At the HSE06 level, LaCuGe₂ in R3̄m, no. 166 shows an elastic stiffness constant C44 of 35.35 GPa.
According to PET-OMAD-S (machine-learned potential), BaCaLa₂Ir in P4/mmm, no. 123 has an elastic stiffness constant C44 of 11.73 GPa, a VRH Poisson's ratio of 0.280, a polycrystalline longitudinal sound velocity of 3.217 km s⁻¹, a v_t (polycrystal) of 1.779 km s⁻¹ and a Debye temperature (elastic) of 177.6 K.
At the HSE06+D3(BJ) level, HgB₂C₈N₈ in P3̄m1, no. 164 shows an elastic stiffness constant C44 of 5.36 GPa and a VRH Poisson's ratio of 0.337.
According to PET-OMat-S (machine-learned potential), MgIn₂P₂ in P6₃/mmc, no. 194 has an elastic stiffness constant C44 of 18.54 GPa, a VRH Poisson's ratio of 0.292, a polycrystalline longitudinal sound velocity of 4.459 km s⁻¹, a v_t (polycrystal) of 2.415 km s⁻¹ and a Debye temperature (elastic) of 280.7 K.
According to SevenNet-l3i5 (machine-learned potential), VFe₄AlSi₂ in R3̄m, no. 166 has an elastic stiffness constant C44 of 60.88 GPa, a VRH Poisson's ratio of 0.386, a polycrystalline longitudinal sound velocity of 7.516 km s⁻¹, a v_t (polycrystal) of 3.241 km s⁻¹ and a Debye temperature (elastic) of 488.5 K.
At the PET-OMat-S (machine-learned potential) level, V₂GaC in R3m, no. 160 shows an elastic stiffness constant C44 of 132.8 GPa, a VRH Poisson's ratio of 0.208, a polycrystalline longitudinal sound velocity of 7.096 km s⁻¹, a v_t (polycrystal) of 4.310 km s⁻¹ and a Debye temperature (elastic) of 619.2 K.
According to HSE06, MgYScIn in F4̄3m, no. 216 has an elastic stiffness constant C44 of 65.24 GPa and a VRH Poisson's ratio of 0.259.
According to PET-OMAD-S (machine-learned potential), pilsenite (Bi4Te3) in R-3m has an elastic stiffness constant C44 of 31.16 GPa, a VRH Poisson's ratio of 0.306, a polycrystalline longitudinal sound velocity of 2.546 km s⁻¹, a v_t (polycrystal) of 1.346 km s⁻¹ and a Debye temperature (elastic) of 138.8 K.
According to SevenNet-0 (machine-learned potential), Y3RuAu2 in P4/mmm has an elastic stiffness constant C44 of 21.52 GPa, a VRH Poisson's ratio of 0.396, a polycrystalline longitudinal sound velocity of 3.704 km s⁻¹, a v_t (polycrystal) of 1.538 km s⁻¹ and a Debye temperature (elastic) of 184.0 K.
At the PET-MAD-S 1.6 (machine-learned potential) level, W2TiSi2C5 in R3m shows an elastic stiffness constant C44 of 77.48 GPa, a VRH Poisson's ratio of 0.298, a polycrystalline longitudinal sound velocity of 6.685 km s⁻¹, a v_t (polycrystal) of 3.585 km s⁻¹ and a Debye temperature (elastic) of 524.1 K.
At the PET-OMAD-S (machine-learned potential) level, In6P5As in P-4m2 shows an elastic stiffness constant C44 of 40.90 GPa, a VRH Poisson's ratio of 0.292, a hardness (Vickers, empirical estimate) of 4.585 GPa, a polycrystalline longitudinal sound velocity of 4.586 km s⁻¹, a v_t (polycrystal) of 2.485 km s⁻¹ and a Debye temperature (elastic) of 279.2 K.
At the EAM (force field) level, Co₂Pt₂NiAl in P4mm, no. 99 (remark: doubtful: it relaxed to a cell whose proportions differ from the given one's by over 8%) shows an elastic stiffness constant C44 of 72.88 GPa, a VRH Poisson's ratio of 0.343, a polycrystalline longitudinal sound velocity of 4.202 km s⁻¹, a v_t (polycrystal) of 2.054 km s⁻¹ and a Debye temperature (elastic) of 291.4 K.
According to PET-MAD-S 1.6 (machine-learned potential), AuCu₂SiS₄ in I4̄2m, no. 121 has an elastic stiffness constant C44 of 32.06 GPa, a VRH Poisson's ratio of 0.370, a polycrystalline longitudinal sound velocity of 4.586 km s⁻¹, a v_t (polycrystal) of 2.082 km s⁻¹ and a Debye temperature (elastic) of 264.2 K.
According to PET-MAD-S 1.6 (machine-learned potential), Nb₂Mo₂CN₃ in P3m1, no. 156 has an elastic stiffness constant C44 of 203.1 GPa, a VRH Poisson's ratio of 0.217, a polycrystalline longitudinal sound velocity of 7.725 km s⁻¹, a v_t (polycrystal) of 4.644 km s⁻¹ and a Debye temperature (elastic) of 696.8 K.
At the MACE-MPA-0+D3(BJ) (machine-learned potential) level, Cd₂HgZn₃Se₆ in P3m1, no. 156 shows an elastic stiffness constant C44 of 12.46 GPa, a VRH Poisson's ratio of 0.365, a polycrystalline longitudinal sound velocity of 3.551 km s⁻¹, a v_t (polycrystal) of 1.638 km s⁻¹ and a Debye temperature (elastic) of 186.0 K.
At the MACE-MPA-0 (machine-learned potential) level, Sc₆Sn₂N in P3̄m1, no. 164 shows an elastic stiffness constant C44 of 40.06 GPa, a VRH Poisson's ratio of 0.218, a polycrystalline longitudinal sound velocity of 5.293 km s⁻¹, a v_t (polycrystal) of 3.179 km s⁻¹ and a Debye temperature (elastic) of 383.8 K.
According to PET-OMAD-S (machine-learned potential), CaPdAuGa in R3m, no. 160 has an elastic stiffness constant C44 of 19.37 GPa, a VRH Poisson's ratio of 0.312, a polycrystalline longitudinal sound velocity of 3.247 km s⁻¹, a v_t (polycrystal) of 1.698 km s⁻¹ and a Debye temperature (elastic) of 207.8 K.
According to EAM (force field), Ti₂WCu in P4/mmm, no. 123 (remark: doubtful: it relaxed to a cell whose proportions differ from the given one's by over 8%) has an elastic stiffness constant C44 of 93.43 GPa, a VRH Poisson's ratio of 0.319, a polycrystalline longitudinal sound velocity of 5.238 km s⁻¹, a v_t (polycrystal) of 2.703 km s⁻¹ and a Debye temperature (elastic) of 358.7 K.
According to SevenNet-0 (machine-learned potential), FeNiZn₂ in P4/mmm, no. 123 (remark: doubtful: it relaxed to a cell whose proportions differ from the given one's by over 8%) has an elastic stiffness constant C44 of 63.54 GPa, a VRH Poisson's ratio of 0.354, a polycrystalline longitudinal sound velocity of 4.848 km s⁻¹, a v_t (polycrystal) of 2.302 km s⁻¹ and a Debye temperature (elastic) of 332.5 K.
According to SevenNet-l3i5 (machine-learned potential), CdSb₂PbO₆ in R3, no. 146 has an elastic stiffness constant C44 of 6.75 GPa, a VRH Poisson's ratio of 0.375, a polycrystalline longitudinal sound velocity of 2.663 km s⁻¹, a v_t (polycrystal) of 1.190 km s⁻¹ and a Debye temperature (elastic) of 156.1 K.
According to PET-OMat-S (machine-learned potential), BGa₂As₂Sb in P3m1, no. 156 has an elastic stiffness constant C44 of 39.02 GPa, a VRH Poisson's ratio of 0.227, a hardness (Vickers, empirical estimate) of 6.849 GPa, a polycrystalline longitudinal sound velocity of 4.914 km s⁻¹, a v_t (polycrystal) of 2.920 km s⁻¹ and a Debye temperature (elastic) of 343.8 K.
According to HISS, PdIn2 in Fm-3m has an elastic stiffness constant C44 of 28.65 GPa, a VRH Poisson's ratio of 0.362, a polycrystalline longitudinal sound velocity of 3.847 km s⁻¹, a v_t (polycrystal) of 1.789 km s⁻¹ and a Debye temperature (elastic) of 215.3 K.
According to MACE-MPA-0 (machine-learned potential), KNa₂BiBr₆ in R3, no. 146 has an elastic stiffness constant C44 of 6.53 GPa, a VRH Poisson's ratio of 0.328, a polycrystalline longitudinal sound velocity of 2.459 km s⁻¹, a v_t (polycrystal) of 1.244 km s⁻¹ and a Debye temperature (elastic) of 126.3 K.
At the PET-OMat-S (machine-learned potential) level, InGa₂Al₂As₅ in R3m, no. 160 shows an elastic stiffness constant C44 of 30.79 GPa, a VRH Poisson's ratio of 0.255, a hardness (Vickers, empirical estimate) of 5.244 GPa, a polycrystalline longitudinal sound velocity of 4.810 km s⁻¹, a v_t (polycrystal) of 2.757 km s⁻¹ and a Debye temperature (elastic) of 312.6 K.
According to HSE06, MgHfNi₂ in Fm3̄m, no. 225 has an elastic stiffness constant C44 of 64.35 GPa, a VRH Poisson's ratio of 0.323, a polycrystalline longitudinal sound velocity of 4.750 km s⁻¹, a v_t (polycrystal) of 2.431 km s⁻¹ and a Debye temperature (elastic) of 330.5 K.
At the GFN1-xTB (tight binding) level, Ti₄ZrC₄ in I4/m, no. 87 shows an elastic stiffness constant C44 of 111.6 GPa, a VRH Poisson's ratio of 0.282, a polycrystalline longitudinal sound velocity of 8.166 km s⁻¹, a v_t (polycrystal) of 4.497 km s⁻¹ and a Debye temperature (elastic) of 666.9 K.
According to SevenNet-l3i5 (machine-learned potential), ScInN₂ in P4̄m2, no. 115 has an elastic stiffness constant C44 of 59.41 GPa, a VRH Poisson's ratio of 0.346, a polycrystalline longitudinal sound velocity of 6.009 km s⁻¹, a v_t (polycrystal) of 2.915 km s⁻¹ and a Debye temperature (elastic) of 393.5 K.
At the PBEsol level, HfPdCuGa in F4̄3m, no. 216 shows an elastic stiffness constant C44 of 50.89 GPa, a free-carrier plasma energy averaged over all directions of 4.160 eV, an orientationally averaged ρλ figure of merit of 15.71 10⁻¹⁶ Ω m² and a VRH Poisson's ratio of 0.431.
At the PET-OMAD-S (machine-learned potential) level, SrIrPdGa₂ in I4̄m2, no. 119 shows an elastic stiffness constant C44 of 44.87 GPa, a VRH Poisson's ratio of 0.302, a polycrystalline longitudinal sound velocity of 3.849 km s⁻¹, a v_t (polycrystal) of 2.050 km s⁻¹ and a Debye temperature (elastic) of 255.5 K.
According to MACE-MPA-0 (machine-learned potential), NaLiSeO₄ in I4̄, no. 82 has an elastic stiffness constant C44 of 11.15 GPa, a VRH Poisson's ratio of 0.356, a polycrystalline longitudinal sound velocity of 4.184 km s⁻¹, a v_t (polycrystal) of 1.978 km s⁻¹ and a Debye temperature (elastic) of 265.8 K.
According to MACE-MPA-0 (machine-learned potential), LaHgPO in P4/nmm has an elastic stiffness constant C44 of 16.30 GPa, a VRH Poisson's ratio of 0.348, a polycrystalline longitudinal sound velocity of 3.712 km s⁻¹, a v_t (polycrystal) of 1.794 km s⁻¹ and a Debye temperature (elastic) of 221.3 K.
At the MACE-MPA-0 (machine-learned potential) level, Cd₂SnSiP₄ in I4̄2m, no. 121 shows an elastic stiffness constant C44 of 36.01 GPa, a VRH Poisson's ratio of 0.330, a polycrystalline longitudinal sound velocity of 4.927 km s⁻¹, a v_t (polycrystal) of 2.483 km s⁻¹ and a Debye temperature (elastic) of 287.0 K.